Simulation summary

Within r2SCAN+rVV10, the added Fe atom (originally bonded to 4 Fe) carrying 1 CH3COO on Fe(110) (one adatom) (A = 1.44 nm² per surface cell) (remark: a state may be metastable) is found to have a Bader charge of the Fe atom of 0.43 e, a total Bader charge of the ligands of -0.74 e, an outward displacement of the Fe atom of 0.06 Å, a length of the Fe atom's shortest bond to the surface of 2.36 Å and a number of the Fe atom's remaining bonds to the surface of 4.
A top Fe atom (originally bonded to 5 F) carrying 3 hfac (the surface has 3 F fewer) on (011̄2) FeF₃ at the fivefold site (A = 1.33 nm² per surface cell) was studied in r2SCAN+rVV10 (remark: a state may be metastable; crowded by its periodic images), where its Bader charge of the Fe atom equals 2.00 e, its total Bader charge of the ligands equals -1.86 e, its outward displacement of the Fe atom equals 2.73 Å, its length of the Fe atom's shortest bond to the surface equals 1.93 Å and its number of the Fe atom's remaining bonds to the surface equals 2.